Zr2Si (I4/mcm), Sn substituting for Si, 1 in 8; LDA (remark: doubtful: it includes the strain energy of another functional's geometry); substitution energy E$_{sub}$ 1.29 eV
GaAl$_2$As$_3$ (Cmc2$_1$, no. 36), neutral vacant Ga site ($\mathrm{Va_{Ga}}$), 72-atom cell; HSE06; computed widest gap in the density of states around E$_F$ 1.216 eV; total magnetization of the cell 3 Bohr magnetons; max. atomic spin moment m$_s$ 0.341 Bohr magnetons
GaSBr (Pmn2$_1$, no. 31); HSE06+D3; cell parameter a 3.707 Å; b-axis lattice constant 8.141 Å; lattice constant c 5.297 Å
(001)-oriented Sr$_2$CrN$_3$ surface (P$\bar{1}$, no. 2), 18.1 Å film; HISS; EA 1.65 eV
(10$\bar{1}$0)-oriented Ta$_3$Nb$_3$Pt$_2$ surface (R32, no. 155), 4.2 Å film; r²SCAN; γ$_{surf}$ 2.73 J/m^2
HC2N3 (Cmc21), neutral Li interstitial, 72-atom cell; GGA-PBEsol; largest displacement of a host atom 0.811 Å
RbCrSe2 (R-3m), neutral Rb interstitial, 28-atom cell; GGA-PBEsol (remark: doubtful: the moment doesn't fit the electron count, so bands are partly filled on this k-mesh); total magnetization of the cell 21.81 Bohr magnetons; max. atomic spin moment m$_s$ 3.046 Bohr magnetons
(100)-oriented Sr$_2$In$_2$O$_5$ surface (C2/m, no. 12), 4.8 Å film; r²SCAN; IP 4.01 eV
WMoGe2Si2 (P4/mmm), neutral Mo vacancy, 24-atom cell; LDA; density of states within about 0.4 eV of the Fermi energy 0.250 states/eV per atom
ZrSn$_2$S$_6$ (P$\bar{3}$1m, no. 162), atomically thin sheet, 2 layers; HSE06+D3; cleavage energy 0.22 J/m^2
BaAu$_2$SnS$_4$ (I222, no. 23), Cl-on-S substitution ($\mathrm{Cl_{S}}$), 1 in 16; r²SCAN; total magnetization of the cell 1 Bohr magnetons; max. atomic spin moment m$_s$ 0.192 Bohr magnetons
Sc$_3$SiN (P4/mbm, no. 127); GGA-PBEsol; V/N 15.9 Å³/atom